Simulation summary

[r²SCAN+rVV10] C5H7Cl2N5 in Pnma: mean Bader effective charge QB of C = 1.04 e, mean Bader effective charge QB of H = 0.43 e, mean Bader effective charge QB of N = -1.34 e, mean Bader effective charge QB of Cl = -0.77 e
[r²SCAN] AuCu3Pd2 in Cmmm: mean Bader effective charge QB of Pd = -0.24 e, mean Bader effective charge QB of Cu = 0.29 e, mean Bader effective charge QB of Au = -0.40 e
[r²SCAN+rVV10] Bi3PdSr3 in C2/m: mean Bader effective charge QB of Sr = 1.35 e, mean Bader effective charge QB of Pd = -0.81 e, mean Bader effective charge QB of Bi = -1.09 e
[r²SCAN+rVV10] SnErKI6 in P312: mean Bader effective charge QB of K = 0.84 e, mean Bader effective charge QB of Er = 1.91 e, mean Bader effective charge QB of Sn = 1.01 e, mean Bader effective charge QB of I = -0.63 e
[r²SCAN] In6LaBa in Pmm2: mean Bader effective charge QB of Ba = 1.15 e, mean Bader effective charge QB of La = 1.34 e, mean Bader effective charge QB of In = -0.42 e
[r²SCAN] LaSeO4F in C2/m: mean Bader effective charge QB of La = 2.36 e, mean Bader effective charge QB of Se = 3.04 e, mean Bader effective charge QB of O = -1.16 e, mean Bader effective charge QB of F = -0.77 e
[r²SCAN] Sn3Cu8Mg in P3m1: mean Bader effective charge QB of Mg = 1.61 e, mean Bader effective charge QB of Cu = -0.24 e, mean Bader effective charge QB of Sn = 0.11 e
[r²SCAN+rVV10] Ag3SbTe3 in R-3: mean Bader effective charge QB of Ag = 0.15 e, mean Bader effective charge QB of Sb = 0.66 e, mean Bader effective charge QB of Te = -0.36 e
[r²SCAN+rVV10] C3H10N9NaO5 in Pc: mean Bader effective charge QB of Na = 0.89 e, mean Bader effective charge QB of C = 0.93 e, mean Bader effective charge QB of O = -1.17 e, mean Bader effective charge QB of N = -0.45 e, mean Bader effective charge QB of H = 0.62 e
[r²SCAN] Au3AgCs4 in Pmm2: mean Bader effective charge QB of Cs = 0.72 e, mean Bader effective charge QB of Ag = -0.53 e, mean Bader effective charge QB of Au = -0.78 e
[r²SCAN+rVV10] Ra3MnPaS6 in R-3c: mean Bader effective charge QB of Ra = 1.52 e, mean Bader effective charge QB of Mn = 1.24 e, mean Bader effective charge QB of Pa = 2.15 e, mean Bader effective charge QB of S = -1.32 e
[r²SCAN] Ir3Ru3W2 in Pm: mean Bader effective charge QB of W = 1.15 e, mean Bader effective charge QB of Ru = -0.11 e, mean Bader effective charge QB of Ir = -0.66 e
[r²SCAN] TiFePd14 in P4/mmm: mean Bader effective charge QB of Ti = 1.61 e, mean Bader effective charge QB of Fe = 0.88 e, mean Bader effective charge QB of Pd = -0.18 e
[r²SCAN] Na5InO4 in Pmmn: mean Bader effective charge QB of Na = 0.85 e, mean Bader effective charge QB of In = 1.64 e, mean Bader effective charge QB of O = -1.47 e
[r²SCAN] Ti5FeCo4 in P4/mmm: mean Bader effective charge QB of Ti = 1.31 e, mean Bader effective charge QB of Fe = -1.29 e, mean Bader effective charge QB of Co = -1.31 e
[r²SCAN+rVV10] HfTlRbSe3 in P21/m: mean Bader effective charge QB of Rb = 0.79 e, mean Bader effective charge QB of Tl = 0.50 e, mean Bader effective charge QB of Hf = 2.10 e, mean Bader effective charge QB of Se = -1.13 e
[r²SCAN] Ba2Mg3Pt2 in C2/m: mean Bader effective charge QB of Ba = 1.07 e, mean Bader effective charge QB of Mg = 1.15 e, mean Bader effective charge QB of Pt = -2.80 e
[r²SCAN] InMnCo2 in P4/mmm: mean Bader effective charge QB of Co = -0.36 e, mean Bader effective charge QB of Mn = 0.50 e, mean Bader effective charge QB of In = 0.22 e
[r²SCAN] CuYO3 in P63cm: mean Bader effective charge QB of Y = 2.26 e, mean Bader effective charge QB of Cu = 1.30 e, mean Bader effective charge QB of O = -1.19 e
[r²SCAN+rVV10] Sr2SiSe4 in P21/m: mean Bader effective charge QB of Sr = 1.54 e, mean Bader effective charge QB of Si = 2.27 e, mean Bader effective charge QB of Se = -1.34 e
[r²SCAN] AgGe2SiP4 in Fmm2: mean Bader effective charge QB of Ag = 0.17 e, mean Bader effective charge QB of Ge = 0.69 e, mean Bader effective charge QB of Si = 2.08 e, mean Bader effective charge QB of P = -0.91 e
[r²SCAN] Hf2Nb2Zn in I4/mmm: mean Bader effective charge QB of Hf = 0.88 e, mean Bader effective charge QB of Nb = -0.33 e, mean Bader effective charge QB of Zn = -1.10 e
[r²SCAN] Al6AuBa in P4/mmm: mean Bader effective charge QB of Ba = 1.10 e, mean Bader effective charge QB of Au = -3.49 e, mean Bader effective charge QB of Al = 0.40 e
[r²SCAN+rVV10] ScCuTe2 in P3m1: mean Bader effective charge QB of Cu = 0.23 e, mean Bader effective charge QB of Sc = 1.67 e, mean Bader effective charge QB of Te = -0.95 e
[r²SCAN+rVV10] AlS2H in Cmc21: mean Bader effective charge QB of Al = 2.37 e, mean Bader effective charge QB of H = 0.02 e, mean Bader effective charge QB of S = -1.20 e
[r²SCAN] La2Ni3IrGe4 in P-4m2: mean Bader effective charge QB of La = 1.55 e, mean Bader effective charge QB of Ni = -0.38 e, mean Bader effective charge QB of Ir = -1.07 e, mean Bader effective charge QB of Ge = -0.22 e
[r²SCAN+rVV10] ordered GdOI0.5Br0.5 in P4mm: mean Bader effective charge QB of Gd = 2.09 e, mean Bader effective charge QB of O = -1.36 e, mean Bader effective charge QB of I = -0.70 e, mean Bader effective charge QB of Br = -0.76 e
[r²SCAN] Ni2MgSr2 in Immm: mean Bader effective charge QB of Sr = 1.17 e, mean Bader effective charge QB of Mg = 0.91 e, mean Bader effective charge QB of Ni = -1.63 e
[r²SCAN] Ir2TiZrSr in I-4m2: mean Bader effective charge QB of Sr = 1.35 e, mean Bader effective charge QB of Zr = 1.48 e, mean Bader effective charge QB of Ti = 1.33 e, mean Bader effective charge QB of Ir = -2.08 e
[r²SCAN] InRhNiLa in Pmma: mean Bader effective charge QB of La = 1.40 e, mean Bader effective charge QB of Ni = -0.40 e, mean Bader effective charge QB of Rh = -0.74 e, mean Bader effective charge QB of In = -0.26 e
[r²SCAN] Gd2Cu2Tl in Cmmm: mean Bader effective charge QB of Gd = 1.43 e, mean Bader effective charge QB of Cu = -0.87 e, mean Bader effective charge QB of Tl = -1.11 e
[r²SCAN] Ga4PtPd3La2 in P-4m2: mean Bader effective charge QB of La = 1.62 e, mean Bader effective charge QB of Pd = -0.96 e, mean Bader effective charge QB of Pt = -1.19 e, mean Bader effective charge QB of Ga = 0.20 e